* Hf2CN (space group R-3m): DFT (r2SCAN) upper limit of the phonon spectrum 674 cm⁻¹, mean vibrational frequency 343 cm⁻¹, Debye temperature from the mean phonon frequency 658 K, largest phonon band gap 211 cm⁻¹, vibrational zero-point energy 63.8 meV/atom, constant-volume specific heat capacity at 298 K 0.201 J/g·K
* anorpiment (arsenic(III) sulfide) (space group P-1), holes: r2SCAN + SOC Seebeck coefficient at 600 K and a carrier concentration of 1e+18 cm⁻³ 631 uV/K, Seebeck coefficient at 600 K and a carrier concentration of 1e+19 cm⁻³ 433 uV/K, Seebeck coefficient at 600 K and a carrier concentration of 1e+20 cm⁻³ 239 uV/K, Seebeck coefficient at 600 K and a carrier concentration of 1e+21 cm⁻³ 78 uV/K
* NiGaCrO4 (space group Imma): r2SCAN+U and HSE06 wavenumber of the most intense infrared band 488 cm⁻¹, integrated IR intensity (strongest peak) 934 km/mol, total IR intensity 4354 km/mol, maximum polar-mode LO frequency ωLO 751 cm⁻¹
* MgVF6 (space group P-1): r2SCAN+U mean force-constant self-term for Mg 176 N/m, mean force-constant self-term for V 566 N/m, mean force-constant self-term for F 139 N/m
* Li2Si (space group R-3m): r2SCAN + SOC (remark: The undoped crystal's own electrons and holes change the coefficient by 10 μV/K or more up to 10²¹ per cm³ at 300 K, up to 10²¹ at 600 K and up to 10²¹ at 900 K, and the second set's often at heavier doping and lower temperature too. Those values, of which some even have their sign reversed, hang on the overlap, and on giving electrons and holes the same relaxation time. r2SCAN can close a real gap. HSE06 gives these bands no gap) intrinsic carrier concentration ni at T = 300 K 4e+21 cm⁻³, intrinsic carrier concentration ni at T = 600 K 4e+21 cm⁻³, intrinsic carrier concentration ni at T = 900 K 4e+21 cm⁻³
* SrZr4(AsO4)6 (space group R-3): DFT (r2SCAN) volume 16.0 Å³/atom
* HfTaVO6 (space group P42nm): r2SCAN+U and HSE06 wavenumber of the most intense infrared band 270 cm⁻¹, integrated IR intensity (strongest peak) 2512 km/mol, total IR intensity 12922 km/mol, maximum polar-mode LO frequency ωLO 812 cm⁻¹
* Ca2MgAsP (space group Cmc21): DFT (r2SCAN) formation energy from the elements -1.26 eV per atom